formula, symmetry, system, functional, surface energy γ [J m-2]
LuTaC2, R-3m, (10-14) surface plane, r²SCAN, 1.55